A freestanding sheet of S5 Se1 Ti1 Zr1 (space group Pm) (2 monolayers) was studied in vdW-DF-cx (remark: doubtful), where its EA equals 5.6 eV. A freestanding sheet of Ga8 Se5 Te3 was studied in r2SCAN (remark: doubtful), where its EA equals 3.8 eV. A slab cut parallel to the (111) plane of Rb2 S1 (ca. 9 Å thick, outermost rubidium exchanged for potassium) was studied in PBE, where its EA equals 1.4 eV. A slab cut parallel to the (111) plane of F2 Sr1 (ca. 10 Å thick, outermost fluorine exchanged for chlorine) was studied in PBE+D3(BJ), where its EA equals 3.2 eV. A (001) film of LiF (about 10 Å thick, with Ag for the outermost Li) was studied in LDA, where its EA equals 5.1 eV. Experimentally, PbTe (Fm-3m) has an electron affinity of 4.6 eV. A (001) slab of rock-salt PbTe (space group Fm-3m) (thickness t = 19.3 Å) was studied in optB88-vdW, where its EA equals 3.9 eV. Within r2SCAN+D3(BJ), a sheet of MgAl2H8 (space group P-3m1) (1 layer) is found to have an EA of 2.7 eV. Within PBEsol, the (010) surface of CaF2 (space group Pnma) (3.6 Å film) is found to have an EA of 1.6 eV. Within PBE+D3(BJ), a freestanding sheet of In2 S1 Se1 (space group P6$_{3}$mc) (2 monolayers) (remark: doubtful) is found to have an EA of 4.9 eV. A (010) slab of Ge1 Hf1 N2 O1 (space group Cc) (thickness t = 6.2 Å) was studied in PBE, where its EA equals 3.2 eV. Within PBEsol, the (110) surface of LuNbO4 (space group I41/amd) (5.0 Å film) is found to have an EA of 3.7 eV. A (010) slab of La1 O3 Y1 (space group P2$_{1}$/m) (thickness t = 3.8 Å) was studied in PBEsol, where its EA equals 1.5 eV.